Simulation summary

[r2SCAN+rVV10] InSnCrF6 (indium tin chromium fluoride) (P3) (remark: doubtful): hole mass (harmonic mean over directions) = 3.295 m_e, shear modulus (Hill average) = 13.82 GPa, Young's modulus (Hill average) = 35.50 GPa, elastic constant C11 = 64.90 GPa, elastic constant C12 = 41.68 GPa, elastic constant C13 = 14.85 GPa
[rVV10] InGa3TeSe3 (Cm), free-standing 2D crystal, thickness 1 layer: hole mass (harmonic mean over directions) = 0.231 m_e
[r2SCAN] K2AsPH2 (P1) (remark: doubtful): hole mass (harmonic mean over directions) = 1.982 m_e
[r2SCAN] Sn5CdTe3Se3 (P1): hole mass (harmonic mean over directions) = 0.173 m_e
[BLYP] Ta2O5 (Pbam): hole mass (harmonic mean over directions) = 5.138 m_e
[PBEsol] Ca4Bi4O8I3Br (Cm): hole mass (harmonic mean over directions) = 1.640 m_e, energy of mixing from CaBiO2I and CaBiO2Br in the Cmcm structure = 2.453 meV/atom
[PBEsol] LuS2 (C2/m): hole mass (harmonic mean over directions) = 0.766 m_e, shear modulus (Hill average) = 35.37 GPa, Young's modulus (Hill average) = 92.52 GPa, Poisson's ratio (Hill average) = 0.308, longitudinal speed of sound in a polycrystal = 4.484 km/s, transverse speed of sound in a polycrystal = 2.363 km/s
[LDA] arsenic trioxide (C2): hole mass (harmonic mean over directions) = 1.273 m_e
[r2SCAN+D3(BJ)] Ga2TeSe (P63mc), free-standing 2D crystal, 2L: hole mass (harmonic mean over directions) = 0.206 m_e
[GAM] BaSr2TeS2 (Cc): hole mass (harmonic mean over directions) = 0.592 m_e, energy of mixing from BaSr2S3 and BaSr2Te3 in the C2/c structure = 52.86 meV/atom
[HSE06+D3] Zr4S3OH4Br4 (R3m): hole mass (harmonic mean over directions) = 1.056 m_e, energy of mixing from ZrSHBr and ZrOHBr in the R3m structure = 4.136 meV/atom
[SCAN+rVV10] BeHg2ZnSeTe3 (Pm): hole mass (harmonic mean over directions) = 0.146 m_e
[LDA] Cs3TlGa2O6 (cesium thallium gallium oxide) (C2/m) (remark: doubtful): hole mass (harmonic mean over directions) = 0.744 m_e
[r2SCAN+rVV10] TiSn4S5Se5 (Cm): hole mass (harmonic mean over directions) = 0.471 m_e
[r2SCAN] K2SiH6 (P-3m1): hole mass (harmonic mean over directions) = 0.977 m_e
[TASK] Cs-Na-Li-Bi compound CsNa2Li3Bi2 (P3m1): hole mass (harmonic mean over directions) = 0.640 m_e
[r2SCAN] RbKH2I4 (I422): hole mass (harmonic mean over directions) = 0.839 m_e, shear modulus (Hill average) = 5.58 GPa, Young's modulus (Hill average) = 14.19 GPa, energy of mixing from KHI2 and RbHI2 in the I4/mcm structure = 2.254 meV/atom, Poisson's ratio (Hill average) = 0.271, longitudinal speed of sound in a polycrystal = 2.223 km/s
[PBEsol] beta-tridymite silica (remark: doubtful): hole mass (harmonic mean over directions) = 1.462 m_e
[rVV10] TeAsCl (P63mc): hole mass (harmonic mean over directions) = 0.599 m_e, shear modulus (Hill average) = 18.48 GPa, Young's modulus (Hill average) = 46.95 GPa, elastic constant C11 = 70.43 GPa, elastic constant C12 = 24.61 GPa
[rMS-RPBEl] Li2TiTeO6 (R3): hole mass (harmonic mean over directions) = 3.231 m_e
[r2SCAN+D3(BJ)-ATM] Pd2GeO6 (C2/m): hole mass (harmonic mean over directions) = 2.509 m_e
[BLYP+D3(BJ)] CsLiTeCl6 (P312) (remark: doubtful): hole mass (harmonic mean over directions) = 5.573 m_e
[PBEsol] scandium tantalate (Cmmm): hole mass (harmonic mean over directions) = 2.112 m_e
[rVV10] PbO (P63mc): hole mass (harmonic mean over directions) = 2.071 m_e